PBE0-D3(BJ) gives gaseous SbCl3(OH2) a Sb-L bond length (L bound through Cl) of 2.358 Å, a Sb-L bond length (L bound through O) of 2.757 Å, an intrinsic atomic orbital (IAO) charge of the central Sb atom of 1.11 e and a q_Bader(Sb), central atom of 1.66 e.

r²SCAN+SOC gives tungsten aluminum boride MAB phase (remark: not checked against measurements) a SF, summed over both spins of 11.9 Å⁻², a Fermi velocity averaged over the Fermi surface of 5.29 ×10⁵ m/s and an electronic density of states at the Fermi energy, N(EF) of 0.181 states/(eV atom).

LDA on r²SCAN+rVV10 geometries predicts that a polar o-phase (Pca21) Hf₀.₅Zr₀.₅O₂ (111) film with 4 layers of metal ions and vacuum on both sides (polar axis c, Hf and Zr in alternate planes, bare) (remark: not checked against measurements) has a bulk energy of the parent phase with respect to monoclinic P21/c bulk of 43.3 meV per cation and an electron potential energy in vacuum outside the positive polar surface minus that outside the negative one of -1.38 eV.

ωB97M-V/SMD//B3LYP-D4 predicts that the process H₂O₂ + Si(OH)₃(CH₂SiH₃) → H₂O + Si(OH)₃(OCH₂SiH₃) in the aqueous phase (undissociated molecules at 1 mol/L in pure water, no explicit solvent) (remark: checked against only a few measurements) has a ΔG at 25 °C of -306.9 kJ mol⁻¹ and a ΔrE (electronic) of -322.5 kJ mol⁻¹.

rev-vdW-DF2 predicts that one Ca atom on defect-free freestanding single-layer 1H-NbS₂ (remark: the same calculation in r2SCAN+rVV10 missed its lab check) has a maximum binding energy over all sites, relative to the free atom (positive = bound) of 5.18 eV, a saddle-point energy for passing through, measured from the free-atom limit of -0.26 eV, an energy at the most stable site relative to bulk Ca of -3.31 eV and a relative energy of the pass-through transition state (zero: Ca atom in its bulk) of 1.61 eV.

RPBE on rescaled rev-vdW-DF2 geometries predicts that the nitrogen atom adsorbed on the (0001) surface of ruthenium (1.7 N atoms/nm², most stable site) (remark: the same calculation in rev-vdW-DF2 missed its lab check on pure metals) has an adsorption energy for NH₃(g) + * → N* + 3/2 H₂(g) (negative if exothermic) of 0.00 eV.

HSE06 on r²SCAN geometries gives a Zn atom (bonded to 4 O; 3.75 Å from the defect) at an O vacancy holding one H (charge +1; as H on metal; the missing O was bonded to 2 In and 1 Zn; nearest metals In at 2.1 Å, In at 2.1 Å, Zn at 2.2 Å, In at 3.2 Å and Zn at 3.2 Å) in amorphous multicomponent oxide with In, Ga and Zn cations in a mole ratio of 5:1:3 (remark: such values missed their lab check; a learned potential made the glass; the sign means little, as η is near 1) a ⁶⁷Zn quadrupole coupling constant (C_Q) of 15.7 MHz.

ωB97M-V/SMD//B3LYP-D4 gives the rupture of the Si–N linkage upon NH₂O⁻ attack on Si(NHSiH₃)₃–NH₂ (a molecular model of silicon nitride) in aqueous media (3 further explicit waters, etchant at 1 mol/L, associative path) (remark: this method missed its lab check) an Int3 adduct free energy vs. free reactants (25 °C) of 34.8 kJ mol⁻¹, a ΔG(isolated reactants → Si–N cleavage TS4) at 25 °C of 35.3 kJ mol⁻¹ and a ΔG of the product complex vs. separated reactants (25 °C) of -34.2 kJ mol⁻¹.

rev-vdW-DF2//r²SCAN+rVV10 predicts that the reaction O-H* + AlMe2(OiPr) → O-AlMe2* + iPrOH (AlMe2(OiPr) = isopropoxodimethylaluminium) at a full inhibitor layer of (dimethylamino)trimethylsilane (bound by SiMe3(NMe2) + H* → SiC3H9* + C2H7N; 2.8 per nm²), less one molecule per cell, on amorphous SiO₂ surface with an OH density of 4.1 nm⁻² (1.45 nm² cell) (remark: not checked against measurements; from a constrained structure, not a true saddle; one patch of a glass that a learned potential made; the slab has a lower form; the true top may be higher) has an energy of the transition state with respect to the separated reactants of -0.53 eV and an activation energy Ea referenced to the adsorbed state of 0.38 eV.

ωB97X-D3(BJ) predicts that gaseous RhHCl (name: chlorohydridorhodium) has a Hirshfeld charge q(Rh) of 0.36 e, a Hirshfeld charge q(H) of -0.06 e, a Hirshfeld charge q(Cl) of -0.31 e, a Hirshfeld spin on Rh of 0.99, a Hirshfeld spin on H of -0.01 and a Hirshfeld spin on Cl of 0.02.

HISS predicts that substitutional Hf on the Al site (HfAl) in corundum (aluminum oxide) (net spin 0 μB at charge -1 and 1 μB at charge -2) has a ΔQ (-1/-2) of 2.29 amu^½ Å and a maximum ionic displacement between the -1 and -2 charge states of 0.20 Å.

scalar-relativistic ωB97M-V gives an isolated pair of neutral Nb and Hf atoms (lowest electronic state found, head-on collision, by centre-of-mass energy) (remark: not checked against measurements) a r_min at 300 eV of 0.932 Å, a r_min at 1000 eV of 0.699 Å and a r_min at 3000 eV of 0.517 Å.